DFT results

orthorhombic Au2La5Ni (Pbam) by r²SCAN -> free-carrier plasma frequency 2.02 eV, rms band velocity at the Fermi level 1.95 ×10⁵ m/s, ρ0λ product 26.0 ×10⁻¹⁶ Ω m², smallest intraband plasma frequency 1.60 eV, maximum plasma frequency 2.65 eV, electrical resistivity times electron mean free path (ρ·λ) for transport along the best axis 16.7 ×10⁻¹⁶ Ω m²
C9H9NO4 (P-1) by r²SCAN+rVV10 -> 44 component of the elastic stiffness tensor in Voigt notation 8.7 GPa, 55 component of the elastic stiffness tensor in Voigt notation 5.3 GPa, 66 component of the elastic stiffness tensor in Voigt notation 3.0 GPa, 14 component of the elastic stiffness tensor in Voigt notation -4.1 GPa, 15 component of the elastic stiffness tensor in Voigt notation -2.6 GPa, 16 component of the elastic stiffness tensor in Voigt notation 0.4 GPa